the reaction MoHCp(CO)3* → MoCp(CO)3* + H* on Mo(110) precovered with 1.7 (Cp) per nm², 1.75 nm² cell / rev-vdW-DF2 / Mo-H distance in the transition state (breaking bond): 2.04 Å / magnitude of the transition state's imaginary frequency (rigid slab): 215 cm-1 / net Bader charge on the adsorbate in the transition state: -2.98 e / zero-point correction to the forward barrier: -0.03 eV